| Formula | Symmetry | System | Theory | Remark | Result |
|---|---|---|---|---|---|
| the second transition state in the aqueous cleavage of the Ta-O bond of TaO(OH)2-OTaO(OH)2 (a cluster model of Ta2O5) by HF2⁻ | - | 2 further explicit waters, etchant at 1 mol/L, a path on which the metal first binds the new group; at this point: Ta-F forms | ωB97M-V/SMD//B3LYP-D4 | - | bond order (Wiberg) of the Ta–O linkage to the departing fragment 0.69; IAO-derived charge of the tantalum center 1.96 e; leaving-oxygen IAO charge -0.81 e; WBI(Ta–F, forming) 0.04 |
| the reaction CH3CH2I* → C2H5* + I* on Ru(0001) precovered with 9.8 CO per nm² | - | 1.02 nm² cell | harmonic transition-state theory on rev-vdW-DF2 | this method missed its lab check on clean surfaces' barriers; any barrier to entering the layer is left out | log₁₀ of the reaction probability per gas-surface collision at 300 °C, without blocking by the layer 0.0 |
| gaseous GeH2(NMe2)2 | - | name: bis(dimethylamino)germane | binary-encounter-Bethe (BEB) theory on Hartree-Fock orbitals with an ωB97M-V threshold | this method missed its lab check | peak total electron-impact ionisation cross-section 19.4 Å² |
| CHNH* → HCN* + H* on θ-CuAl2(101) (Al/Cu-terminated) | - | - | rev-vdW-DF2 | - | N-H separation at the saddle point for the dissociating bond 1.59 Å; transition-state imaginary-mode wavenumber with immobile slab atoms, sign dropped 960 cm-1; net QTAIM charge on the adsorbate in the transition state -1.77 e; ZPE correction to Ea,fwd -0.22 eV |
| a-InZnO (In:Zn = 5:1) | - | In atom (bonded to 5 O; to 6 O without the defect; 2.49 Å from the defect) at an O vacancy (charge 0; the missing O was bonded to 4 In; nearest metals In at 1.9 Å, In at 2.3 Å, In at 2.5 Å, In at 2.7 Å and Zn at 3.1 Å) | LAK on r²SCAN geometries | such values missed their lab check, which had only other elements; a learned potential made the glass; it may ionize in a larger cell | ¹¹⁵In C_Q 320 MHz |
| SiH2I2 adsorbate on the clean (111) surface of aluminum | - | molecular adsorption, coverage 0.91 nm⁻² | vdW-DF2 | the same calculation in r2SCAN+rVV10 missed its lab check | ΔE_ads (negative means binding) -1.18 eV |
| SiO2 on strained Si0.75Ge0.25(110), lattice-matched in-plane to Si | - | Si dangling bond (backed by three Si, a centre of the Pb family) near the interface, 0.9 Å into the Si0.75Ge0.25 from interface 1, total charge +1, reaction: Si-H → bare Si + H in a nearby bond | hybrid DFT (HSE06) | one path at one site in one model; this method missed its lab check | saddle-point energy vs. neutral passivated site plus a hole at EV of Si0.75Ge0.25 2.73 eV; final-state energy relative to the neutral passivated site and a hole at the Si0.75Ge0.25 valence-band maximum 1.99 eV |
| the reaction SiCl3CH3* → SiCl2CH3* + Cl* on Si/Ti-terminated Ti5Si3(0001) | - | - | r²SCAN+rVV10//rev-vdW-DF2 | the same calculation in rev-vdW-DF2 missed its lab check; run without spin, with rev-vdW-DF2's change with spin added; the program warned about an electronic state; no saddle was found on the path | ΔE_max of the proposed path vs. adsorbed reactant 0.00 eV; E_max of the proposed path vs. gas-phase reactant -1.11 eV |
| IrO2 | #136 | diffusion of interstitial sulfur, equilibrium configuration S replacing O (host O ejected), highest transition state on the [001] path, S with 3 O and 2 Ir nearest neighbours | DFT (r2SCAN) | - | S Bader charge 0.45 e; volume of the S atom's Bader basin 12.0 Å³ |
| zinc-blende GaAs | F-43m | Au on Ga's site, charge -2, atom: Ga with 4 As at 2.41 to 2.47 Å, 4.0 Å from the defect | HSE06 ΔSCF on r²SCAN geometries | such values missed their lab check, which had only other elements; one k-point can split like atoms by about 0.3 eV | Ga 2p BE shift vs. pristine crystal -0.59 eV |
| reaction Co(tmeda)Cl2(g) + CH3CH(CH3)OH(g) → Co(s) + tmeda(g) + CH3C(CH3)O(g) + 2 HCl(g) | - | tmeda: tetramethylethylenediamine | ωB97M(2) with measured sublimation enthalpies | the same calculation in ωB97M-V missed its lab check | reaction enthalpy at 298 K 2.16 eV |
| monoclinic HfO2 | #14 | niobium-for-hafnium substitution paired with an oxygen monovacancy (Nb(Hf)–V(O)), charge -2, spin 1/2, on the O site with 4 Hf at a mean 2.20 Å, about C1 symmetry, nucleus: Hf with 6 O at 2.10 to 2.22 Å, 3.09 Å from the atom with the most spin | hybrid DFT (HSE06) | hardly checked against measurements for such a metal; the isotropic part lacks core polarization | ¹⁷⁷Hf Fermi contact hyperfine interaction 19.9 MHz; ¹⁷⁷Hf dipolar HFC A_dip (A∥ = A_iso + 2A_dip) -2.39 MHz |
| clean (111)-oriented Cu2O surface | - | O atom (in C2F3O2; bonded to C; accepting an H bond from O) of reacted CF3COOH (split into C2F3O2 (on Cu) and H (on O)), adsorption density 0.81 nm⁻² | PBEsol ΔSCF on r²SCAN+rVV10 geometries | its lab check passed, but had no case like this; another termination may be more stable; the surface is metastable, as it has a lower form; includes a rearrangement of the slab; other products may be lower; less sure, as electrons probably drifted into a level that the hole pulls down | O 1s binding energy (referenced to the vacuum level of the adsorbate-free surface, calibrated to one measured line) 537.08 eV; ΔBE(O 1s) vs. the substrate peak 1.07 eV |
| a bilayer of GaSe-type GaInS2 (S-In-Ga-S from the bottom) on HfSe2 midway between AbC AbbA and AbC BccB stacking | - | sites lettered from the bottom, anions in capitals, strained to a common lattice | rev-vdW-DF2 | not checked against measurements | ΔV (top vacuum − bottom vacuum) 310.5 mV |
| wurtzite GaN | - | indium-for-gallium substitution paired with a gallium monovacancy (In(Ga)–V(Ga)), M_tot = 2 μ_B at q = -1, M_tot = 1 μ_B at q = -2, metastable state at q = -2 | HISS | such values missed their lab check | lattice relaxation energy in charge state -1, starting from the relaxed structure of charge state -2 0.69 eV; Huang–Rhys factor on the q = -1 potential energy surface, starting from the q = -2 structure 16; effective phonon energy ħΩ in charge state -1, along the -1/-2 configuration coordinate 39 meV; lattice relaxation energy in charge state -2, starting from the relaxed structure of charge state -1 0.73 eV; Huang–Rhys factor on the q = -2 potential energy surface, starting from the q = -1 structure 16; effective phonon energy ħΩ in charge state -2, along the -1/-2 configuration coordinate 42 meV |
| aqueous wet-etch step in which HF breaks the Si-Br bond of Si(SiH3)3-Br (a cluster model for silicon previously etched with a halogen) | - | A-type (associative) path, +1 explicit H2O, 1 M etchant | LC-ωPBE-D3(BJ)/SMD//B3LYP-D4 | this method missed its lab check; no saddle was found, so a constrained structure stands in for it; in ωB97M-V/SMD it lies below a neighboring minimum, so is no barrier from that side | Gibbs energy of the Si–Br cleavage transition state (TS2) at 25 °C measured from the reactants at infinite separation 36.3 kJ mol⁻¹ |
| Pt | Fm-3m | B step (close-packed, with a triangular microfacet) on the (111) surface, unreconstructed, one layer high | r²SCAN+rVV10 on rescaled PBEsol geometries | not checked against measurements; run without spin, though a magnetic state lies lower; fitted to a few narrow terraces | step interaction parameter A (E_int/L = A/w² for step length L and terrace width w) 1944 meV Å |
| low-cristobalite SiO2(101) (single-silanol coverage: 4.9 nm⁻²) | - | band of the O-H stretch of hydrogen-bonded OH bonded to Si (the lower in wavenumber of 2 such; one mode per cell) at the reacting site after the step Ru(chd)(CO)3 → Ru(chd)(CO)2* + CO (chd = 1,3-cyclohexadiene), A_cell = 1.6 nm² | DFT-PBEsol | such values missed their lab check in r2SCAN+rVV10; the product may have lower forms | harmonic frequency 3479 cm-1 |
| hydroxylated m-ZrO2(001) with 7.5 bridging OH per nm² | - | reaction O-H* + WF6 → O-WF5* + HF (first ligand exchange), lateral cell size 1.07 nm² | r²SCAN+rVV10 | this method missed its lab check on barriers | forward barrier from the adsorbed state 0.92 eV; ΔE‡ relative to separated reactants -0.65 eV; reverse barrier from the adsorbed products 1.41 eV; largest energy rise from any state to any later state along the reaction coordinate, including product desorption 0.92 eV |
| amorphous In-Zn oxide (In:Zn = 2:1) | - | Zn atom (bonded to 4 O; 3.38 Å from the defect) at interstitial H (charge -1; as a hydroxyl; nearest metals In at 2.2 Å, In at 2.5 Å, Zn at 2.5 Å, In at 2.9 Å and Zn at 3.2 Å) | DFT (r2SCAN) | not checked against measurements; a learned potential made the glass; it may ionize in a larger cell; metals trap two of the electrons, and in HSE06 such forms are almost never as stable as charge +1; without the cell's charged background, about 0.2 eV higher per unit of positive charge; with the core hole its sign may differ | Zn 1s BE shift (initial state only) vs. mean Zn BE of the defect-free film -0.04 eV; Zn 1s binding energy shift in the initial-state approximation, relative to the same atom without the defect 0.16 eV |
| Cl occupying the oxygen site in amorphous 2:3:1 In-Ga-Zn oxide | - | O site, pre-defect nearest-neighbor distances 1.88 Å (Ga), 2.02 Å (Ga), 2.12 Å (Zn), 2.22 Å (In) | hybrid DFT (HSE06) | a learned potential made the glass; not checked against measurements; one site in one model; includes a lasting rearrangement of the glass | Fermi level, counted upwards from the conduction band minimum, at which the ion takes two electrons and parts into a neutral O vacancy and a distant ion (charge +1) 0.51 eV |
| pristine (010) surface of β-Ga2O3 | - | ordered monolayer of the amine C18H39N (R-NH2 → RNH2*, R = octadecyl), Γ = 4.37 molecules nm⁻², 3/cell | rev-vdW-DF2 | not checked against measurements; the uncoated surface has a lower, rebuilt form; includes a rearrangement of the surface | energy of reaction per attached molecule starting from the unfunctionalised substrate and the gas (negative if downhill) -3.00 eV; area-normalised energy of reaction between the uncoated substrate and the vapour (negative when exothermic) -13.1 eV/nm² |
| a-InGaO (In:Ga = 3:1) | - | In atom (bonded to 5 O; 3.89 Å from the defect) at an O vacancy (charge +2; the missing O was bonded to 2 In and 1 Ga; nearest metals Ga at 2.3 Å, In at 2.5 Å, In at 2.5 Å, Ga at 2.6 Å and In at 2.9 Å) | DFT (r2SCAN) | such values missed their lab check, which had only other elements; a learned potential made the glass | ¹¹⁵In C_Q -61 MHz; EFG asymmetry parameter η 0.81 |
| 3C-SiC:Zn (F-43m, 1.56% of Si sites, [Zn] = 7.6×10²⁰ cm⁻³) | - | periodically repeated neutral dopants, lattice constants fixed at the undoped r2SCAN values, no SOC | LAK on r²SCAN geometries | not checked against measurements; the valence band edge is ill-defined | ΔE_VBM (doped − undoped, lowest sublevel, maj. spin) -0.204 eV; spectral weight of the lowest majority-spin VBM-derived level 40 %; energy shift on doping of the second-lowest component of the split valence band maximum in the majority-spin channel 0.168 eV; majority-spin spectral weight of the second-lowest VBM sublevel 57 % |